Relaxed structures from a DFT study of an N vacancy near the interface of Al2O3 on GaN(0001)

They can include metastable forms and reference structures, such as a clean host or a free molecule. Learned potentials proposed many of the starting structures, and made any amorphous part.

A reaction's end (Al52Ga75H5N74O79, charge +2), relaxed in HSE06:
285
Lattice="11.4785 0 0 -0.4415 11.47 0 -0.3313 -0.3754 23.6772" pbc="T T T"
N 0.784 10.089 0.035
N 8.755 2.454 0.077
N 2.517 4.009 0.08
N 10.948 4.791 0.11
N 7.852 5.494 0.053
N 6.532 0.176 0.235
N 0.326 1.694 0.197
Ga 7.315 3.706 0.164
N 4.74 6.269 0.17
N 6.959 8.546 0.154
N 3.902 9.37 0.18
N 1.68 7.068 0.251
N 10.033 7.825 0.29
N 9.147 10.894 0.275
Ga 5.138 1.464 0.663
Ga 2.151 2.198 0.695
Ga 4.287 4.488 0.746
Ga 2.535 10.624 0.729
Ga 8.294 0.732 0.827
Ga 10.479 3.025 0.755
Ga 1.218 5.252 0.788
Ga 9.576 5.997 0.784
Ga 6.54 6.746 0.759
Ga 3.474 7.585 0.811
Ga 0.335 8.359 0.823
Ga 5.662 9.822 0.818
Ga 10.962 11.338 0.788
Ga 8.68 9.084 0.872
N 5.195 1.447 2.664
N 2.115 2.211 2.672
N 10.491 2.99 2.715
N 4.317 4.501 2.716
N 1.224 5.272 2.735
N 9.61 6.007 2.745
N 6.53 6.767 2.73
N 2.539 10.624 2.7
N 10.949 11.382 2.735
N 8.277 0.722 2.764
N 3.44 7.565 2.751
N 0.353 8.334 2.76
N 8.718 9.095 2.8
N 5.647 9.86 2.757
H 7.469 3.732 2.986
Ga 6.508 0.178 3.383
Ga 3.408 0.92 3.351
Ga 0.368 1.692 3.365
Ga 5.453 3.163 3.422
Ga 2.521 3.986 3.371
Ga 10.953 4.761 3.404
Ga 7.888 5.657 3.448
Ga 4.754 6.289 3.379
Ga 1.674 7.054 3.397
Ga 10.071 7.826 3.393
Ga 6.953 8.589 3.411
Ga 3.864 9.36 3.376
Ga 0.794 10.115 3.402
Ga 9.187 10.877 3.4
Ga 8.842 2.395 3.46
N 6.521 0.183 5.319
N 3.427 0.94 5.3
N 0.347 1.698 5.314
N 5.647 3.227 5.306
N 2.543 3.987 5.319
N 10.945 4.751 5.344
N 7.852 5.519 5.335
N 4.76 6.294 5.317
N 1.664 7.045 5.338
N 10.062 7.808 5.335
N 6.967 8.586 5.344
N 3.867 9.36 5.32
N 0.783 10.11 5.34
N 9.183 10.886 5.339
N 8.745 2.471 5.351
Ga 11.393 -0.083 6.003
Ga 8.286 0.663 5.994
Ga 5.184 1.427 5.978
Ga 2.106 2.203 5.988
Ga 10.532 2.971 6.013
Ga 7.411 3.739 5.98
Ga 4.303 4.518 5.957
Ga 1.231 5.269 6.004
Ga 9.633 6.032 5.998
Ga 6.517 6.81 5.981
Ga 3.427 7.576 5.965
Ga 0.348 8.326 5.996
Ga 8.748 9.093 5.985
Ga 5.631 9.867 5.972
Ga 2.542 10.628 5.985
N -0.073 -0.092 7.948
N 8.295 0.671 7.924
N 5.178 1.452 7.903
N 2.098 2.202 7.935
N 7.416 3.741 7.904
N 4.315 4.513 7.878
N 9.611 6.023 7.926
N 6.543 6.815 7.904
N 3.428 7.576 7.902
N 0.349 8.315 7.939
N 8.767 9.093 7.923
N 5.635 9.883 7.907
N 2.535 10.632 7.923
N 10.523 2.955 7.95
N 1.22 5.262 7.961
Ga 5.635 3.236 8.52
Ga 4.768 6.305 8.506
Ga 6.982 8.622 8.529
Ga 3.864 9.366 8.55
Ga 6.514 0.201 8.572
Ga 3.421 0.932 8.597
Ga 0.354 1.668 8.646
Ga 8.742 2.454 8.556
Ga 2.57 3.978 8.559
Ga 10.911 4.752 8.598
Ga 7.846 5.532 8.574
Ga 1.679 7.06 8.587
Ga 10.07 7.795 8.598
Ga 0.793 10.085 8.622
Ga 9.2 10.88 8.592
N 5.636 3.258 10.433
N 4.785 6.323 10.417
N 6.492 0.25 10.508
N 3.4 0.93 10.541
N 8.745 2.46 10.479
N 2.603 3.978 10.509
N 7.817 5.536 10.522
N 10.074 7.758 10.541
N 6.994 8.669 10.45
N 3.856 9.379 10.482
N 9.222 10.89 10.53
N 0.35 1.639 10.63
N 10.88 4.748 10.558
N 1.701 7.033 10.56
N 0.805 10.022 10.579
Ga 1.229 5.221 11.012
Ga 7.396 3.723 11.059
Ga 4.381 4.559 11.078
Ga 6.515 6.872 11.078
Ga 3.494 7.591 11.092
Ga 8.777 9.113 11.099
Ga 5.636 9.923 11.066
Ga 8.285 0.677 11.178
Ga 5.151 1.523 11.171
Ga 2.127 2.218 11.217
Ga 10.479 2.932 11.15
Ga 2.542 10.617 11.213
Ga 9.538 6.026 11.276
Ga 0.343 8.241 11.258
Ga -0.505 11.274 11.304
H 8.33 0.646 12.717
O 1.103 5.036 12.838
O 6.594 7.393 12.835
O 4.801 1.939 12.935
O 7.321 3.371 12.874
O 4.776 4.781 12.916
O 3.891 7.506 12.888
O 9.085 8.968 12.923
O 5.339 9.991 12.876
O 1.832 2.465 13.053
O 10.396 3.01 13.079
O 9.037 6.141 13.127
O -0.239 10.718 13.097
O 2.563 10.843 13.094
O 0.234 7.861 13.161
Al 5.603 3.307 13.736
Al 8.15 7.68 13.663
Al 0.506 3.6 13.79
Al 5.302 8.381 13.805
Al 8.728 2.9 13.882
Al 4.036 6.071 13.917
Al 0.845 6.386 13.936
Al 4.172 10.885 13.931
Al 10.58 9.212 14.065
Al 1.137 11.146 14.31
Al 2.829 2.406 14.538
O 8.662 1.336 14.761
O -0.288 5.241 14.819
O 2.434 6.203 14.759
Al 9.343 5.739 14.897
O 6.973 8.623 14.852
O 5.534 0.466 15.001
O 4.111 3.598 14.983
O 4.254 9.418 14.969
O 5.09 6.862 15.061
O 9.651 7.622 15.096
O 0.416 0.787 15.188
O 3.035 0.752 15.224
O 6.653 2.978 15.217
O 8.981 4.022 15.176
O 0.718 9.633 15.234
O 9.451 10.243 15.219
Al 10.144 0.497 15.378
O 1.339 3.155 15.371
Al 7.022 1.175 15.577
O 7.541 5.949 15.655
Al 7.967 9.641 15.934
Al 6.509 7.324 16.116
Al 7.47 4.225 16.266
Al 4.503 0.834 16.48
Al 2.426 6.485 16.506
Al 0.614 1.972 16.634
Al -0.154 5.05 16.614
O 7.264 11.097 16.551
Al 4.342 3.959 16.702
Al 4.072 9.153 16.653
O 10.33 1.414 16.869
O 0.76 6.464 16.915
O 2.588 8.211 16.853
Al 0.986 9.103 16.884
O 9.742 5.825 16.962
Al 9.625 7.609 16.993
O 7.98 8.28 17.081
O 6.143 1.435 17.193
O 3.812 2.365 17.255
O 5.917 4.528 17.332
O 3.237 5.208 17.417
O 5.333 8.059 17.35
O 10.783 8.882 17.432
O -0.041 3.546 17.518
O 3.977 10.751 17.456
O 8.5 3.824 17.767
Al 9.557 2.464 18.023
Al 7.142 0.365 18.06
O 1.52 1.419 18.145
O 1.56 9.857 18.475
Al 9.072 5.366 18.668
O 8.474 1.196 18.771
Al 3.205 2.293 18.897
O 9.699 7.219 19.008
Al 5.875 4.652 19.127
Al 5.067 7.686 19.058
Al 10.27 9.291 19.1
Al 1.526 -0.031 19.211
Al 4.085 10.657 19.341
O 5.905 10.807 19.253
O -0.631 11.014 19.286
Al 0.293 3.467 19.385
O 2.118 3.683 19.353
Al 2.923 5.322 19.356
O 4.647 6.017 19.419
O 3.746 8.819 19.442
O 8.685 10.12 19.372
O 10.543 2.195 19.515
O 10.693 4.955 19.481
O 1.673 6.646 19.47
Al 9.858 0.484 19.644
O 3.384 0.606 19.603
O 4.806 3.282 19.637
Al 1.94 8.449 19.647
O 7.516 5.214 19.667
Al -0.195 6.671 19.808
O 6.487 8.101 19.947
Al 7.106 9.691 19.862
O 0.11 8.51 20.083
O 1.568 -0.277 21.138
O 0.532 3.615 21.319
O 3.053 5.125 21.299
O 3.977 10.637 21.328
O 9.325 0.618 21.392
Al 5.18 2.978 21.438
O 6.751 2.228 21.468
O 5.801 4.787 21.55
Al 7.599 5.152 21.534
O 2.033 8.657 21.471
O 3.407 2.291 21.553
O 8.967 3.881 21.564
O 10.792 6.333 21.562
O 7.233 9.759 21.638
Al 3.157 0.458 21.657
O 8.014 6.915 21.725
Al 8.421 2.133 21.821
O 4.824 7.648 21.755
O 10.024 9.257 21.754
Al 0.47 9.589 21.752
Al 2.23 3.644 21.855
Al 10.617 4.543 21.887
Al 6.622 8.071 21.88
Al 4.468 5.909 21.974
Al 3.658 9.014 21.992
Al 9.626 7.526 22.135
Al 8.763 10.467 22.126
H 6.228 -0.244 22.893
H -0.018 1.3 22.854
H 1.345 6.724 22.909
N 3.079 0.514 23.652
N 5.194 2.853 23.674

A reaction's end (Al52Ga75H5N74O79, charge +2), relaxed in HSE06:
285
Lattice="11.4785 0 0 -0.4415 11.47 0 -0.3313 -0.3754 23.6772" pbc="T T T"
N 0.772 10.071 0.026
N 8.747 2.448 0.079
N 2.536 3.995 0.09
N 10.954 4.781 0.118
N 7.852 5.484 0.074
N 6.549 0.142 0.189
N 0.322 1.687 0.198
Ga 7.316 3.702 0.246
N 4.747 6.252 0.177
N 6.961 8.536 0.153
N 3.9 9.357 0.173
N 1.678 7.051 0.251
N 10.028 7.814 0.291
N 9.145 10.887 0.273
Ga 5.128 1.4 0.543
Ga 2.152 2.183 0.687
Ga 2.521 10.6 0.713
Ga 8.292 0.725 0.821
Ga 10.473 3.017 0.758
Ga 4.313 4.465 0.764
Ga 1.23 5.233 0.798
Ga 9.58 5.987 0.794
Ga 6.544 6.743 0.771
Ga 3.473 7.57 0.801
Ga 0.33 8.342 0.821
Ga 5.662 9.807 0.812
Ga 10.958 11.328 0.785
Ga 8.679 9.078 0.873
N 5.092 1.273 2.544
N 2.116 2.202 2.666
H 4.992 2.267 2.728
N 10.474 2.991 2.72
N 4.397 4.476 2.741
N 1.26 5.244 2.746
N 6.536 6.797 2.741
N 3.43 7.567 2.742
N 2.503 10.579 2.685
N 10.944 11.382 2.732
N 8.265 0.734 2.759
N 9.62 6.001 2.754
N 0.343 8.312 2.758
N 8.719 9.102 2.8
N 5.641 9.867 2.752
Ga 3.34 0.861 3.349
Ga 6.509 0.18 3.377
Ga 0.359 1.697 3.362
Ga 2.595 3.96 3.382
Ga 10.972 4.755 3.407
Ga 7.893 5.623 3.438
Ga 4.748 6.327 3.373
Ga 1.671 7.04 3.397
Ga 10.062 7.819 3.397
Ga 6.955 8.602 3.415
Ga 3.857 9.359 3.369
Ga 0.77 10.091 3.401
Ga 9.183 10.885 3.399
Ga 8.808 2.419 3.465
Ga 6.041 3.733 3.491
N 6.524 0.203 5.304
N 3.434 0.944 5.286
N 0.357 1.703 5.311
N 5.697 3.273 5.318
N 2.563 3.988 5.325
N 10.959 4.758 5.348
N 4.77 6.307 5.315
N 1.673 7.05 5.338
N 10.069 7.82 5.338
N 6.971 8.606 5.347
N 3.871 9.368 5.313
N 0.786 10.115 5.338
N 9.185 10.897 5.337
N 8.758 2.483 5.364
N 7.869 5.54 5.355
Ga 5.195 1.469 5.934
Ga -0.081 -0.076 6.001
Ga 8.291 0.676 5.993
Ga 2.116 2.207 5.985
Ga 10.547 2.978 6.015
Ga 7.454 3.761 6.039
Ga 4.318 4.525 5.957
Ga 1.246 5.271 6.003
Ga 9.649 6.045 6.002
Ga 6.53 6.826 5.984
Ga 3.434 7.584 5.965
Ga 0.356 8.331 5.997
Ga 8.753 9.104 5.987
Ga 5.632 9.884 5.967
Ga 2.548 10.633 5.984
N -0.065 -0.085 7.947
N 8.302 0.68 7.923
N 5.186 1.47 7.874
N 2.108 2.209 7.932
N 7.438 3.754 7.944
N 4.327 4.523 7.88
N 9.625 6.032 7.931
N 6.552 6.827 7.908
N 3.437 7.584 7.901
N 0.359 8.322 7.94
N 8.776 9.102 7.924
N 5.64 9.896 7.901
N 2.543 10.64 7.919
N 10.535 2.961 7.953
N 1.232 5.268 7.961
Ga 5.644 3.244 8.521
Ga 4.777 6.314 8.507
Ga 6.988 8.635 8.528
Ga 3.872 9.375 8.547
Ga 6.516 0.216 8.561
Ga 3.435 0.942 8.586
Ga 0.366 1.673 8.645
Ga 8.759 2.456 8.57
Ga 2.582 3.985 8.557
Ga 10.922 4.759 8.6
Ga 7.86 5.551 8.587
Ga 1.688 7.066 8.587
Ga 10.08 7.804 8.6
Ga 0.801 10.093 8.621
Ga 9.207 10.887 8.592
N 5.643 3.263 10.434
N 4.793 6.329 10.418
N 6.496 0.258 10.498
N 3.41 0.936 10.532
N 8.755 2.462 10.491
N 2.612 3.983 10.508
N 7.826 5.545 10.531
N 10.082 7.765 10.542
N 7 8.678 10.45
N 3.863 9.384 10.478
N 9.229 10.896 10.53
N 0.36 1.643 10.629
N 10.889 4.752 10.56
N 1.709 7.038 10.56
N 0.813 10.028 10.577
Ga 1.238 5.225 11.012
Ga 7.403 3.729 11.059
Ga 4.388 4.565 11.078
Ga 6.522 6.881 11.079
Ga 3.501 7.597 11.091
Ga 8.784 9.119 11.1
Ga 5.641 9.931 11.063
Ga 8.289 0.679 11.179
Ga 5.158 1.528 11.168
Ga 2.137 2.222 11.213
Ga 10.49 2.936 11.154
Ga 2.549 10.623 11.208
Ga 9.548 6.032 11.279
Ga 0.352 8.246 11.258
Ga -0.497 11.278 11.303
H 8.317 0.633 12.718
O 1.109 5.036 12.837
O 6.6 7.398 12.836
O 4.807 1.936 12.934
O 7.326 3.371 12.874
O 4.782 4.782 12.916
O 3.897 7.511 12.886
O 9.091 8.969 12.924
O 5.344 9.997 12.873
O 1.84 2.465 13.05
O 10.404 3.008 13.081
O 9.043 6.141 13.128
O -0.233 10.717 13.095
O 2.567 10.843 13.088
O 0.239 7.859 13.161
Al 5.608 3.305 13.736
Al 8.157 7.681 13.665
Al 0.514 3.599 13.79
Al 5.309 8.386 13.803
Al 8.733 2.898 13.882
Al 4.043 6.074 13.913
Al 0.85 6.385 13.936
Al 4.176 10.89 13.928
Al 10.586 9.212 14.065
Al 1.143 11.142 14.31
Al 2.835 2.401 14.534
O 8.666 1.332 14.756
O -0.283 5.239 14.818
O 2.441 6.199 14.755
Al 9.348 5.736 14.895
O 6.978 8.624 14.853
O 5.539 0.466 15.001
O 4.117 3.591 14.981
O 4.259 9.42 14.965
O 5.095 6.864 15.059
O 9.652 7.618 15.096
O 3.042 0.745 15.218
O 0.423 0.783 15.186
O 6.659 2.974 15.216
O 8.984 4.02 15.175
O 0.72 9.627 15.232
O 9.457 10.242 15.22
Al 10.15 0.496 15.374
O 1.346 3.151 15.369
Al 7.028 1.173 15.578
O 7.545 5.948 15.657
Al 7.972 9.641 15.935
Al 6.512 7.324 16.115
Al 7.473 4.222 16.265
Al 4.508 0.829 16.478
Al 2.433 6.48 16.502
Al 0.617 1.972 16.631
Al -0.148 5.051 16.614
Al 4.076 9.149 16.648
O 7.267 11.095 16.551
Al 4.343 3.952 16.701
O 2.595 8.205 16.847
O 10.333 1.421 16.86
O 0.764 6.471 16.903
Al 0.985 9.084 16.878
O 9.747 5.821 16.964
Al 9.623 7.603 16.99
O 7.982 8.278 17.082
O 6.145 1.431 17.194
O 3.811 2.358 17.251
O 5.919 4.523 17.328
O 5.336 8.056 17.349
O 3.237 5.2 17.415
O 10.781 8.871 17.43
O -0.03 3.548 17.519
O 3.977 10.745 17.454
O 8.503 3.819 17.766
Al 9.558 2.458 18.023
Al 7.143 0.359 18.061
O 1.522 1.41 18.137
O 1.558 9.843 18.468
Al 9.072 5.359 18.67
O 8.479 1.188 18.766
Al 3.203 2.285 18.892
O 9.695 7.21 19.013
Al 5.876 4.643 19.122
Al 5.066 7.676 19.055
Al 10.264 9.281 19.096
Al 1.518 -0.045 19.196
O 5.904 10.796 19.249
Al 4.084 10.646 19.337
O -0.64 11.006 19.265
Al 0.294 3.463 19.388
O 2.118 3.675 19.353
Al 2.925 5.312 19.358
O 4.649 6.007 19.416
O 3.744 8.806 19.44
O 8.682 10.111 19.378
O 10.548 2.188 19.513
O 10.691 4.947 19.486
O 1.669 6.635 19.468
Al 9.857 0.478 19.647
O 3.379 0.597 19.599
O 4.801 3.277 19.628
Al 1.937 8.439 19.644
O 7.515 5.202 19.668
Al -0.198 6.663 19.813
O 6.485 8.09 19.947
Al 7.102 9.681 19.861
O 0.106 8.502 20.081
O 1.553 -0.296 21.115
O 0.537 3.609 21.326
O 3.055 5.117 21.301
O 3.97 10.623 21.316
O 9.324 0.612 21.395
O 6.742 2.178 21.422
Al 5.191 2.958 21.425
O 3.411 2.28 21.548
Al 7.597 5.134 21.537
O 2.029 8.644 21.468
Al 3.14 0.443 21.624
O 8.962 3.868 21.573
O 5.803 4.764 21.555
O 10.789 6.323 21.567
O 7.229 9.747 21.637
O 8.008 6.896 21.73
O 10.016 9.242 21.75
Al 0.462 9.573 21.743
Al 8.401 2.123 21.825
O 4.823 7.632 21.756
Al 2.238 3.635 21.861
Al 10.616 4.53 21.894
Al 6.62 8.057 21.879
Al 4.474 5.89 21.981
Al 3.656 9 21.984
Al 9.619 7.513 22.137
Al 8.76 10.457 22.122
H 6.288 -0.31 22.851
H -0.028 1.295 22.856
H 1.337 6.702 22.909
N 3.048 0.484 23.606
N 5.205 2.821 23.671

A reaction's end (Al52Ga75H5N74O79, charge +2), relaxed in r2SCAN:
285
Lattice="11.4785 0 0 -0.4415 11.47 0 -0.3313 -0.3754 23.6772" pbc="T T T"
N 0.79 10.088 0.029
N 8.738 2.451 0.099
N 5.588 3.219 0.148
N 2.54 3.999 0.069
N 10.945 4.779 0.112
N 7.854 5.498 0.069
N 6.57 0.132 0.155
N 0.339 1.69 0.197
N 4.746 6.246 0.193
N 1.681 7.058 0.248
N 6.957 8.546 0.167
N 3.905 9.364 0.178
N 10.032 7.826 0.305
N 9.144 10.899 0.283
Ga 7.355 3.73 0.448
Ga 2.166 2.199 0.698
Ga 2.543 10.618 0.727
Ga 10.481 3.014 0.773
Ga 4.293 4.467 0.806
Ga 1.223 5.237 0.791
Ga 9.583 5.998 0.816
Ga 6.544 6.747 0.799
Ga 3.474 7.572 0.823
Ga 0.337 8.354 0.832
Ga 5.655 9.803 0.848
Ga 10.964 11.334 0.797
Ga 8.303 0.733 0.869
Ga 8.681 9.086 0.896
H 5.273 1.61 1.953
N 2.122 2.206 2.668
N 10.47 2.982 2.724
N 1.241 5.255 2.737
N 2.554 10.646 2.696
N 10.956 11.381 2.737
N 8.28 0.73 2.788
N 4.345 4.491 2.759
N 9.596 5.994 2.764
N 6.542 6.759 2.754
N 3.441 7.573 2.757
N 0.352 8.329 2.765
N 8.721 9.104 2.815
N 5.657 9.857 2.775
N 5.235 1.483 2.956
Ga 3.392 0.937 3.41
Ga 0.349 1.7 3.369
Ga 8.718 2.506 3.439
Ga 2.562 3.975 3.391
Ga 10.954 4.753 3.405
Ga 7.843 5.48 3.422
Ga 4.758 6.293 3.392
Ga 1.674 7.045 3.401
Ga 10.056 7.808 3.405
Ga 6.968 8.56 3.432
Ga 3.867 9.366 3.391
Ga 0.799 10.113 3.404
Ga 9.194 10.893 3.418
Ga 6.562 0.139 3.46
Ga 5.742 3.323 3.453
N 3.425 0.938 5.34
N 0.351 1.697 5.318
N 2.549 3.983 5.335
N 10.949 4.75 5.346
N 7.855 5.513 5.349
N 4.762 6.298 5.331
N 1.667 7.043 5.34
N 10.063 7.809 5.344
N 3.87 9.363 5.332
N 0.789 10.108 5.341
N 6.534 0.173 5.373
N 8.74 2.474 5.366
N 5.667 3.246 5.372
N 6.969 8.587 5.362
N 9.186 10.886 5.354
Ga -0.081 -0.085 6.005
Ga 8.3 0.674 6.017
Ga 5.194 1.447 5.988
Ga 2.103 2.205 6.006
Ga 10.524 2.968 6.006
Ga 7.425 3.746 6.035
Ga 4.313 4.516 5.97
Ga 1.231 5.265 6.005
Ga 9.627 6.029 5.992
Ga 6.529 6.801 5.984
Ga 3.429 7.574 5.97
Ga 0.349 8.322 5.997
Ga 8.75 9.093 5.996
Ga 5.635 9.859 6.003
Ga 2.543 10.624 6.002
N -0.075 -0.099 7.949
N 8.296 0.669 7.95
N 5.178 1.451 7.918
N 4.318 4.513 7.897
N 9.61 6.02 7.929
N 6.545 6.815 7.914
N 3.427 7.574 7.907
N 0.349 8.311 7.942
N 8.766 9.092 7.935
N 5.633 9.881 7.935
N 2.532 10.624 7.936
N 2.096 2.199 7.951
N 10.521 2.951 7.951
N 7.422 3.739 7.956
N 1.219 5.261 7.964
Ga 5.633 3.231 8.54
Ga 4.769 6.307 8.509
Ga 6.982 8.617 8.544
Ga 6.511 0.204 8.594
Ga 3.425 0.925 8.597
Ga 0.346 1.662 8.639
Ga 8.748 2.448 8.581
Ga 2.571 3.981 8.556
Ga 10.909 4.748 8.595
Ga 7.848 5.535 8.59
Ga 1.678 7.057 8.588
Ga 10.069 7.79 8.599
Ga 3.862 9.36 8.561
Ga 0.787 10.08 8.626
Ga 9.2 10.876 8.605
N 4.781 6.326 10.421
N 6.479 0.261 10.539
N 3.398 0.915 10.543
N 8.746 2.449 10.507
N 5.628 3.245 10.462
N 2.604 3.975 10.504
N 7.813 5.534 10.54
N 10.068 7.754 10.543
N 6.988 8.668 10.469
N 3.853 9.373 10.489
N 9.216 10.886 10.543
N 0.337 1.626 10.618
N 10.88 4.742 10.561
N 1.7 7.028 10.564
N 0.794 10.016 10.581
Ga 1.229 5.215 11.007
Ga 7.396 3.718 11.061
Ga 4.378 4.563 11.071
Ga 6.508 6.869 11.091
Ga 3.489 7.59 11.1
Ga 8.774 9.109 11.109
Ga 5.629 9.926 11.079
Ga 8.28 0.666 11.206
Ga 5.121 1.524 11.202
Ga 2.114 2.205 11.166
Ga 10.484 2.926 11.153
Ga 2.532 10.599 11.209
Ga 9.542 6.022 11.276
Ga 0.339 8.233 11.255
Ga -0.511 11.266 11.315
H 8.322 0.602 12.738
O 1.123 5.013 12.835
O 7.324 3.339 12.878
O 4.831 4.811 12.895
O 6.579 7.385 12.853
O 3.892 7.518 12.899
O 9.075 8.962 12.934
O 5.323 10.015 12.886
O 4.681 2.001 12.988
O 1.837 2.415 12.992
O 10.426 2.998 13.09
O 9.042 6.134 13.126
O 0.226 7.838 13.149
O -0.25 10.704 13.11
O 2.545 10.801 13.081
Al 5.627 3.343 13.74
Al 8.139 7.67 13.669
Al 0.569 3.554 13.769
Al 5.296 8.407 13.807
Al 8.759 2.899 13.879
Al 4.063 6.068 13.908
Al 0.867 6.377 13.92
Al 4.14 10.909 13.955
Al 10.575 9.191 14.073
Al 1.141 11.089 14.318
Al 2.973 2.351 14.372
O 2.457 6.186 14.738
O 8.685 1.338 14.76
O -0.256 5.261 14.844
O 4.139 3.64 14.947
Al 9.381 5.739 14.878
O 6.963 8.637 14.856
O 5.587 0.475 14.98
O 4.257 9.436 14.978
O 5.078 6.861 15.092
O 9.649 7.627 15.093
O 0.466 0.744 15.221
O 3.125 0.699 15.152
O 6.664 2.988 15.221
O 8.987 4.036 15.165
O 0.713 9.553 15.226
O 9.454 10.256 15.233
O 1.446 3.108 15.297
Al 10.183 0.511 15.378
Al 7.055 1.191 15.578
O 7.569 5.98 15.647
Al 7.959 9.662 15.93
Al 6.507 7.336 16.124
Al 7.477 4.252 16.24
Al 4.538 0.842 16.453
Al 2.492 6.52 16.463
Al 0.668 2.037 16.58
Al -0.092 5.175 16.636
O 7.265 11.109 16.567
Al 4.324 3.975 16.666
Al 4.104 9.187 16.661
O 10.355 1.558 16.801
O 0.778 6.686 16.805
O 2.672 8.211 16.865
Al 0.958 8.903 16.854
O 9.777 5.855 16.994
Al 9.59 7.628 16.973
O 7.964 8.299 17.088
O 6.154 1.46 17.196
O 3.81 2.365 17.194
O 5.907 4.583 17.269
O 3.189 5.196 17.403
O 5.36 8.096 17.365
O 10.737 8.88 17.434
O 0.142 3.665 17.496
O 3.994 10.78 17.464
O 8.492 3.853 17.76
Al 9.506 2.463 18.013
Al 7.127 0.369 18.067
O 1.54 1.406 18.092
O 1.538 9.798 18.437
Al 9.063 5.391 18.686
O 8.475 1.193 18.759
Al 3.137 2.262 18.797
Al 1.492 -0.078 19.121
Al 5.882 4.7 19.051
O 9.667 7.23 19.059
Al 5.067 7.701 19.06
Al 10.236 9.281 19.098
O -0.664 11.021 19.212
Al 2.923 5.318 19.348
Al 4.087 10.661 19.338
O 5.899 10.817 19.27
Al 0.3 3.498 19.364
O 2.139 3.658 19.38
O 4.641 6.029 19.38
O 1.642 6.631 19.449
O 8.669 10.129 19.41
O 10.558 2.215 19.457
O 4.821 3.314 19.524
O 10.677 4.961 19.493
O 3.744 8.828 19.459
O 3.363 0.609 19.587
Al 1.93 8.441 19.641
Al 9.857 0.502 19.656
O 7.499 5.225 19.673
Al -0.223 6.679 19.85
Al 7.092 9.697 19.882
O 6.483 8.102 19.964
O 0.094 8.515 20.094
O 1.52 -0.301 21.07
Al 5.208 2.988 21.247
O 0.534 3.611 21.315
O 3.057 5.134 21.286
O 3.958 10.646 21.323
O 9.314 0.638 21.4
O 6.668 2.071 21.419
Al 3.092 0.449 21.538
O 2.028 8.647 21.469
O 3.483 2.298 21.553
O 8.924 3.849 21.565
O 5.786 4.741 21.555
Al 7.579 5.137 21.572
O 10.775 6.318 21.587
O 7.997 6.903 21.744
Al 0.453 9.571 21.748
O 7.21 9.77 21.662
Al 2.244 3.644 21.842
O 4.819 7.626 21.763
O 10.006 9.252 21.764
Al 8.337 2.118 21.861
Al 10.595 4.513 21.894
Al 6.613 8.065 21.899
Al 4.469 5.884 22.01
Al 3.655 9.002 21.989
Al 8.757 10.476 22.134
Al 9.609 7.518 22.155
H -0.016 1.302 22.852
H 1.347 6.715 22.905
H 6.007 11.011 22.851
N 3.052 0.496 23.549
Ga 4.856 1.055 23.654
